DFT results

| Compound | Symmetry | System | Theory | Remark | Result |
|---|---|---|---|---|---|
| Pd | - | (001) slab, about 10 Å thick, with gold in place of the outermost palladium | PBE | - | D(E) averaged from about 0.2 eV below to about 0.2 eV above EF 1.240 states/eV per atom |
| AlInGaPSb2 | C222_1, no. 20 | (110) surface plane, 17.2 Å thick film | LDA | - | calculated Eg (direct) 0.759 eV |
| Co2NiSi6 | Immm, no. 71 | (100) surface plane, 5.7 Å thick film | PBEsol | - | surface energy γ 1.9 J/m² |
| Sn2SiGeSe8 | - | 2D sheet | HSE06@PBE | - | calculated band gap 0.6 eV |
| AlVC2 | P6_3mc, no. 186 | (10-10) surface plane, 8.5 Å thick film | PBEsol | doubtful: the gap is so narrow that the bands may be crossed or inverted | calculated Eg (direct) 0.147 eV |
| GaIn3Sb3As | Aem2, no. 39 | - | PBE | doubtful: it includes the strain energy of another functional's geometry | formation energy referenced to the Pmm2 phases of GaIn3As4 and GaIn3Sb4 9.387 meV atom⁻¹ |
| Fe2CoNi | Pmmm | (110) surface, 8.2 Å film | PBE | - | D(E) averaged from about 0.2 eV below to about 0.2 eV above EF 1.167 states/eV per atom; spin polarisation of the electronic states near the Fermi level -71.81 %; maximum spin magnetic moment on a single atom 2.809 μ_B |
| 3R-MoSSe | R3m | sheet, 2 layers | HSE06 | - | calculated Eg (direct) 1.706 eV |